crystal  symmetry  case  theory  remark  formation energy [eV]
In₅AlAs₆  Pm  neutral Al-on-In antisite defect (site 4 of 5), 24-atom cell, chemical potentials of the pure elements  r2SCAN meta-GGA  -  -0.40
Cs₄SSe  R3̄m  neutral vacancy on the Cs sublattice (10-fold site), 24-atom cell, chemical potentials of the pure elements  SCAN  doubtful: it includes the strain energy of another functional's geometry  2.71